* PbFe3(P2O7)2 (space group #14): r2SCAN+U (remark: without LO-TO splitting) highest zone-center phonon 1205 cm-1
* PrMgPt (space group #189): r2SCAN meta-GGA (remark: without LO-TO splitting) highest zone-center phonon 277 cm-1
* CaEr2S4 (space group Pnma): r2SCAN meta-GGA (remark: without LO-TO splitting) highest zone-center phonon 331 cm-1
* Zn2TiON2 (space group #36): r2SCAN meta-GGA (remark: without LO-TO splitting) highest zone-center phonon 801 cm-1
* SrScS2F (space group P4/mmm): r2SCAN meta-GGA (remark: without LO-TO splitting) highest zone-center phonon 472 cm-1
* TlCu(CO3)(OH) (space group #176): r2SCAN+rVV10 (remark: without LO-TO splitting) highest zone-center phonon 3767 cm-1
* ν-SmBO3: r2SCAN meta-GGA (remark: without LO-TO splitting) highest zone-center phonon 1347 cm-1
* half-Heusler YPdSb: r2SCAN meta-GGA (remark: without LO-TO splitting) highest zone-center phonon 174 cm-1
* CaMnF6 (space group #148): r2SCAN+U (remark: without LO-TO splitting) highest zone-center phonon 627 cm-1
* BaGeSe3 (space group Cmce): r2SCAN+rVV10 (remark: without LO-TO splitting) highest zone-center phonon 314 cm-1
* YbAl2Cl8 (space group #142): r2SCAN+rVV10 (remark: has imaginary modes; without LO-TO splitting) highest zone-center phonon 555 cm-1
* Ag2InBSe4 (space group I-4): r2SCAN meta-GGA (remark: without LO-TO splitting) highest zone-center phonon 530 cm-1